First-principles data

At the SevenNet-0 (machine-learned potential) level, AgCu2GaTe4 in I-42m, #121 (remark: without LO-TO splitting) shows a highest optical phonon frequency at Γ of 181 1/cm.
At the EAM (force field) level, Ni2AgCu4 in Imm2, #44 (remark: without LO-TO splitting) shows a highest optical phonon frequency at Γ of 273 1/cm.
At the DFT-PBEsol level, Ti3VSiC2 in Cmcm, #63 (remark: without LO-TO splitting) shows a highest optical phonon frequency at Γ of 650 1/cm.
According to GFN1-xTB (tight binding), TaW7 in Cmmm, #65 (remark: without LO-TO splitting) has a highest optical phonon frequency at Γ of 252 1/cm.